DFT results

near-interfacial V_O defect with one Cl atom added, a-HfO₂ on a-SiO₂ (2.7 Å deep in a-HfO₂, measured from interface 1) was studied in HSE06 hybrid DFT (remark: one site in one model; includes a wider rearrangement of the stack; a lower structure may be missing; not checked against measurements), where its passivation reaction energy (negative if exothermic) exchanging atoms with Cl2 molecules (Fermi level at mid-gap of amorphous HfO2) equals -0.60 eV and its passivation reaction energy (negative if exothermic) from HCl, releasing 1/2 H2 (Fermi level at mid-gap of amorphous HfO2) equals 0.38 eV.
regular Si-Si bond + 2 Cl, SiO₂/Si(001) interface, model 2 (at a depth of 1.9 Å in the Si from interface 1) was studied in r2SCAN meta-GGA (remark: one site in one model; its depth differs with its charge; not checked against measurements), where its passivation reaction energy (negative if exothermic) exchanging atoms with Cl2 molecules (Fermi level at mid-gap of Si) equals -1.85 eV and its passivation reaction energy (negative if exothermic) from 2 HCl, releasing H2 (Fermi level at mid-gap of Si) equals 0.09 eV.
an interfacial As dangling bond backed by three Ga, with Cl added, in HfO₂/GaAs(110) (lower GaAs (110) face against HfO₂, interface 2, 1.1 Å into GaAs) was studied in HISS (remark: one site in one model; the site was built around H, so may be tight; a lower structure may be missing; the passivant doesn't stay bonded at the defect; the defect moves or rebonds away from this site; its depth differs with its charge; not checked against measurements), where its passivation reaction energy (negative if exothermic) exchanging atoms with Cl2 molecules (Fermi level at mid-gap of GaAs) equals -1.73 eV and its passivation reaction energy (negative if exothermic) from HCl, releasing 1/2 H2 (Fermi level at mid-gap of GaAs) equals -0.71 eV.
a Si dangling bond (backed by three Si) with added Cl near the interface of Si2N2O on Si(001) (1.0 Å into the Si from interface 2) was studied in HSE06 hybrid DFT (remark: one site in one model; the site was built around H, so may be tight; a lower structure may be missing; not checked against measurements), where its passivation reaction energy (negative if exothermic) exchanging atoms with Cl2 molecules (Fermi level at mid-gap of Si) equals -1.26 eV and its passivation reaction energy (negative if exothermic) from HCl, releasing 1/2 H2 (Fermi level at mid-gap of Si) equals -0.28 eV.
a Si dangling bond (backed by three O) with added Cl near the interface of SiO2 on Si0.5Ge0.5(001) strained to Si (3.2 Å deep in a-SiO₂, measured from interface 2) was studied in r2SCAN meta-GGA (remark: one site in one model; the site was built around H, so may be tight; a lower structure may be missing; not checked against measurements), where its passivation reaction energy (negative if exothermic) exchanging atoms with Cl2 molecules (Fermi level at mid-gap of Si0.5Ge0.5) equals -3.71 eV and its passivation reaction energy (negative if exothermic) from HCl, releasing 1/2 H2 (Fermi level at mid-gap of Si0.5Ge0.5) equals -2.74 eV.
Within HSE06 hybrid DFT, an O vacancy with added Cl near the interface of amorphous La2O3 on amorphous SiO2 (1.8 Å into the amorphous La2O3 from interface 1) (remark: one site in one model; the defect moves or rebonds away from this site; a lower structure may be missing; includes a wider rearrangement of the stack; not checked against measurements) is found to have a passivation reaction energy (negative if exothermic) exchanging atoms with Cl2 molecules (Fermi level at mid-gap of amorphous La2O3) of -2.07 eV and a passivation reaction energy (negative if exothermic) from HCl, releasing 1/2 H2 (Fermi level at mid-gap of amorphous La2O3) of -1.09 eV.